With a collision-limit estimate on ωB97M-V//PBE0-D3(BJ), we obtain for the gas-phase reaction ZrCl3(NEt2) → ZrCl2(NEt2) + Cl (remark: not checked against measurements) a log10 of an upper bound on the high-pressure rate constant in s⁻¹ at 200 °C of -36.7, a log10 of an upper bound on the high-pressure rate constant in s⁻¹ at 300 °C of -27.3 and a log10 of an upper bound on the high-pressure rate constant in s⁻¹ at 400 °C of -20.7.